Computed values

Q: What does DFT-r2SCAN give for tetragonal Co-Ni-Be compound CoNiBe3 (space group P4/mmm)?
A: The modulus of rigidity is 136.3 GPa and the Young's modulus is 329 GPa.

Task: estimate the DFT-r2SCAN result for trigonal LaHf2N3 (lanthanum hafnium nitride) (space group P-3m1) (without spin polarization).
Answer: modulus of rigidity 148 GPa and Young's modulus 356 GPa

Q: What does DFT-HSE06 give for tetragonal BaAg2SiSe4 (space group I-42m)?
A: The ΔH_f is -0.93 eV/atom.

Q: What does r²SCAN+U+rVV10 give for triclinic MnV3O(OH)10·H2O (space group P1)?
A: The maximum local magnetic moment is 4.12 μB, the magnetic polarization J is 0.54 T and the magnetic energy difference ΔE = E_other − E_FM (lowest-energy other order) is 4 meV per magnetic atom.